DFT results

Within RPBE, the S–vacancy complex in hexagonal Co in P63/mmc (FM) (remark: not checked against measurements) is found to have a log₁₀ cv for 50% S trapping at 100 °C (cv in vacancies per host atom) of -48.2, a log₁₀ cv for 50% S trapping at 400 °C (cv in vacancies per host atom) of -27.3 and a log₁₀ cv for 50% S trapping at 800 °C (cv in vacancies per host atom) of -17.6. Within r²SCAN, the S–vacancy complex in hexagonal Ti in P63/mmc (remark: not checked against measurements) is found to have a log₁₀ cv for 50% S trapping at 100 °C (cv in vacancies per host atom) of -21.0, a log₁₀ cv for 50% S trapping at 400 °C (cv in vacancies per host atom) of -12.2 and a log₁₀ cv for 50% S trapping at 800 °C (cv in vacancies per host atom) of -8.1. S trapped at a vacancy of Nb in NbAl3 in I4/mmm was studied in RPBE on rescaled r²SCAN geometries (remark: not checked against measurements), where its log₁₀ cv for 50% S trapping at 100 °C (cv in vacancies per host atom) equals -53.2, its log₁₀ cv for 50% S trapping at 400 °C (cv in vacancies per host atom) equals -29.9 and its log₁₀ cv for 50% S trapping at 800 °C (cv in vacancies per host atom) equals -19.0. Within PBEsol on rescaled r²SCAN geometries, the V_Al–S complex in tetragonal Al3Ru2 in I4/mmm (most stable of the nonequivalent Al vacancy sites) (remark: not checked against measurements) is found to have a log₁₀ cv for 50% S trapping at 100 °C (cv in vacancies per host atom) of -65.7, a log₁₀ cv for 50% S trapping at 400 °C (cv in vacancies per host atom) of -36.7 and a log₁₀ cv for 50% S trapping at 800 °C (cv in vacancies per host atom) of -23.3. S trapped at a vacancy of Al in AuAl2 in Fm-3m was studied in PBEsol on rescaled r²SCAN geometries (remark: not checked against measurements; the lowest interstitial has a host atom off its site, which may take a high barrier to reach; in the undisturbed crystal it would dissolve less, bind to vacancies more strongly and perhaps move faster), where its log₁₀ cv for 50% S trapping at 100 °C (cv in vacancies per host atom) equals -28.1, its log₁₀ cv for 50% S trapping at 400 °C (cv in vacancies per host atom) equals -15.6 and its log₁₀ cv for 50% S trapping at 800 °C (cv in vacancies per host atom) equals -9.8. Within r²SCAN, S trapped at a vacancy of Ni in Ni2Si in Pnma (the lowest of the inequivalent Ni sites) (remark: not checked against measurements; the small cell strains the interstitial, raising its energy; includes the vacancy's move to another kind of site) is found to have a log₁₀ cv for 50% S trapping at 100 °C (cv in vacancies per host atom) of -33.0, a log₁₀ cv for 50% S trapping at 400 °C (cv in vacancies per host atom) of -18.5 and a log₁₀ cv for 50% S trapping at 800 °C (cv in vacancies per host atom) of -11.7.